{"compound": "aqueous complexation reaction [Ru(NH3)(H2O)5]3+ + NH3 = [Ru(NH3)2(H2O)4]3+ + H2O", "method": "LC-ωPBE-D3(BJ)/SMD//B3LYP-D4 with no outer waters", "remark": "the same calculation in ωB97M-V/SMD missed its lab check; the method's mean absolute error on like measurements is 8.8 log units", "common logarithm of the equilibrium binding constant at 25 °C": 12.3}
{"compound": "ionizing electron–molecule collision e + Ru(OAc) → OAc + Ru⁺ + 2e in the gas phase", "method": "ωB97M-V//ωB97X-D3(BJ)", "remark": "not checked against measurements; an atom's spin-orbit lowering may be too small", "thermochemical threshold at 0 K [eV]": 10.80}
{"compound": "gaseous Ta(OEt)", "system": "name: ethoxotantalum", "method": "ωB97M-V//ωB97X-D3(BJ)", "Ta 5d character of the excess-electron orbital in the relaxed anion [%]": 86, "residual weight of the relaxed anion's extra-electron orbital after projecting out the occupied free-atom shells [%]": 11, "root-mean-square orbital radius r_rms of the excess electron (relaxed anion) [Å]": 1.7}
{"compound": "hydroxylated (0001) surface of α-Al2O3 with a bridging OH density of 15.3 nm⁻²", "system": "surface O atom (bonded to 2 Al, and to Zr of the adsorbate; level with the adsorbate-free surface's top heavy atom; one of 2 alike) beside the adsorbed product of the step O-H* + O-ZrCl3* → (O)2ZrCl2* + HCl (earlier: ZrCl4 binds at O-H and loses Cl as HCl), areal coverage of 0.73 per square nanometer", "method": "PBEsol ΔSCF on r²SCAN+rVV10 geometries", "remark": "its lab check passed, but had no case like this; the product may have lower forms", "O 1s BE (vs. E_vac of the adsorbate-free surface, one-point calibration to experiment) [eV]": 534.28, "O 1s core-level shift with respect to the substrate line [eV]": -0.06}
{"compound": "H2O adsorbed on Ir(211)", "method": "detailed balance with unit sticking on RPBE//rev-vdW-DF2", "remark": "the same calculation in rev-vdW-DF2 missed its lab check on binding energies", "log10 k_des(200 °C) in s⁻¹": 12.4, "log10 k_des(300 °C) in s⁻¹": 12.8, "log10 k_des(400 °C) in s⁻¹": 13.0}
{"compound": "(111)-cut slab of cubic ZrO2 (P-43m) with 3 cationic layers and vacuum on both sides", "system": "pristine surface, fixed symmetry", "method": "r²SCAN+rVV10", "remark": "not checked against measurements; keeps its phase only while its symmetry is held; the k-mesh can miss a band edge", "electron affinity χ referenced to the bulk CBM on the side with the higher vacuum level [eV]": 3.02, "bulk-based EA of the surface with the lower E_vac [eV]": 2.97}
{"compound": "amorphous 1:3:2 indium-gallium-zinc oxide", "system": "O atom (bonded to 1 In, 2 Ga and 1 Zn; to 2 Ga and 1 Zn without the defect; 2.44 Å from the defect) at an O vacancy (charge +2; the missing O was bonded to 1 In, 1 Ga and 1 Zn; nearest metals In at 2.2 Å, Ga at 2.5 Å, Zn at 2.7 Å, Zn at 3.0 Å and Ga at 3.8 Å)", "method": "LAK on r²SCAN geometries", "remark": "such values missed their lab check; a learned potential made the glass; includes a lasting rearrangement of the glass", "NQCC C_Q for ¹⁷O [MHz]": -4.48}
{"compound": "perovskite SrTiO3 with 1 La for Sr and 1 Na for Sr in 4 formula units", "system": "lowest arrangement found, stress-free, space group P1", "method": "DD-PBE0 on r²SCAN+rVV10 geometries", "remark": "not checked against measurements; its symmetry isn't settled", "computed band gap [eV]": 3.6}